DFT results

At the r2SCAN+D4 level, a neutral Cu vacancy (VCu) (next to 4 Ag, 2 Al and 6 Cu) in orthorhombic Ag₆Cu₅Al (Amm2) (36-atom supercell, referenced to the pure elements) shows an E_form of 0.9 eV. At the DFT-LDA level, the (100) surface of Hg4ZnS5 (I-4m2) (4.1 Å film) (remark: doubtful: it includes the strain energy of another functional's geometry) shows a surface energy σ of 0.4 J/m².